{"compound": "Fe3CoNi2", "space_group": "No. 123", "method": "MEAM (force field)", "arithmetic mean of the Voigt and Reuss shear moduli [GPa]": 66.01, "isotropic Young's modulus in the Voigt–Reuss–Hill (VRH) scheme [GPa]": 177.5, "C11 [GPa]": 335.7, "C12 [GPa]": 82.28, "C13 [GPa]": 150.0, "C33 [GPa]": 276.3}
{"compound": "CuBiBr2I2", "space_group": "P2/m", "system": "at 6 GPa", "method": "LDA+U", "mh* (harmonic average over directions) [mₑ]": 0.354}